Computed values

TM run on Zn4Be2SSe5 (P3m1), neutral Be antisite on the Zn site (Be_Zn) (site 1 of 4), 48-atom cell, from the pure elements (remark: doubtful: it includes the strain energy of another functional's geometry) finished: E_form = -0.25 eV
r2SCAN+rVV10 run on SnGa6Ag (P4/mmm), neutral Sn vacancy defect (Vac_Sn), 32-atom cell, from the pure elements finished: E_form = 0.00 eV
DFT (PBEsol) run on BeCdZn2S4 (R3m), neutral Zn-on-Be antisite, 32-atom cell, from the pure elements finished: E_form = 0.16 eV
DFT (r2SCAN) run on AlCu2Ti (P2/m), neutral Al antisite on the Ti site (Al_Ti), 36-atom cell, from the pure elements finished: E_form = -0.72 eV
r2SCAN+rVV10 run on InGa6AlSb8 (P1), neutral In-on-Sb antisite (site 5 of 8), 32-atom cell, from the pure elements (remark: doubtful: it includes the strain energy of another functional's geometry) finished: E_form = 1.38 eV
hybrid DFT (HSE06) run on AlIn3PSb3 (Pmm2), neutral interstitial P (P_i), 32-atom cell, from the pure elements (remark: doubtful: it includes the strain energy of another functional's geometry) finished: E_form = 1.83 eV
hybrid DFT (HSE06) run on GaCuTi4N2 (P-6m2), neutral Ga antisite on the N site (Ga_N), 32-atom cell, from the pure elements (remark: doubtful: it includes the strain energy of another functional's geometry) finished: E_form = 7.90 eV
DFT (r2SCAN) run on CuNi6Co (P4/mmm), neutral Cu antisite on the Ni site (Cu_Ni) (next to 4 Co and 8 Ni), 32-atom cell, from the pure elements finished: E_form = 0.32 eV
hybrid DFT (HSE06) run on SrBPO5 (P3121), neutral O vacancy (next to 2 B), 24-atom cell, from the pure elements finished: E_form = 6.45 eV
DFT (r2SCAN) run on AlCuTe2, neutral Te vacancy defect (Vac_Te) (site 1 of 2) in a sheet, 36-atom cell, from the pure elements finished: E_form = 1.61 eV
DFT (r2SCAN) run on Ti4NbAl5 (Cm), neutral Ti vacancy (next to 9 Al and 3 Ti), 30-atom cell, from the pure elements finished: E_form = 2.07 eV
r2SCAN+D3(BJ)-ATM run on Al6P2As3Sb (Pmm2), neutral P vacancy defect (Vac_P) (site 2 of 2), 24-atom cell, from the pure elements finished: E_form = 4.55 eV
hybrid DFT (HSE06) run on Zn3IrSc4 (P4/mmm), neutral Zn vacancy defect (Vac_Zn) (site 1 of 3), 32-atom cell, from the pure elements (remark: doubtful: it includes the strain energy of another functional's geometry) finished: E_form = 1.55 eV
DFT (PBEsol) run on ZrNbTi6Si8 (P2/m), neutral Ti vacancy (site 1 of 4), 32-atom cell, from the pure elements finished: E_form = 2.03 eV
DFT (PBEsol) run on CsLaIn2Br6 (R3), neutral In vacancy (site 1 of 2), 30-atom cell, from the pure elements finished: E_form = 1.00 eV
DFT (PBEsol) run on In3NP2 (P3m1), neutral N vacancy defect (Vac_N), under +0.8% of biaxial strain in the (0001) plane ({111} on the underlying cubic axes), 24-atom cell, from the pure elements (remark: doubtful) finished: E_form = 0.15 eV
DFT (r2SCAN) run on Hf2SrBa2O7 (I4/mmm), neutral Ba vacancy defect (Vac_Ba), 24-atom cell, from the pure elements finished: E_form = 9.10 eV
MACE-MPA-0 (machine-learned potential) run on Al3Ga2In3P8 (Pm), neutral Ga antisite on the Al site (Ga_Al) (site 3 of 3), 32-atom cell, from the pure elements finished: E_form = 0.39 eV
r2SCAN-L run on trirutile WCr2O6, neutral W antisite on the Cr site (W_Cr), 36-atom cell, from the pure elements (remark: not the ground state; doubtful: it includes the strain energy of another functional's geometry) finished: E_form = 1.48 eV
DFT (r2SCAN) run on Sn4HfS9Se, neutral S vacancy defect (Vac_S) (site 9 of 9) in a sheet, 30-atom cell, from the pure elements finished: E_form = 1.97 eV
PET-MAD-S 1.6 (machine-learned potential) run on IrTi2 (I4/mmm), neutral Ti vacancy defect (Vac_Ti), 27-atom cell, Ir-rich finished: E_form = 1.84 eV
LAK run on AuKSe2 (P4/mbm), neutral Au vacancy defect (Vac_Au), 32-atom cell, from the pure elements (remark: doubtful: it includes the strain energy of another functional's geometry) finished: E_form = 1.80 eV
DFT (PBEsol) run on Bi3Au2 (P63/mmc), neutral Bi vacancy defect (Vac_Bi) (6-fold site), 30-atom cell, Au-rich finished: E_form = 1.08 eV
DFT (r2SCAN) run on SnPbTe2 (R3m), neutral Te antisite on the Sn site (Te_Sn), 28-atom cell, from the pure elements finished: E_form = 1.40 eV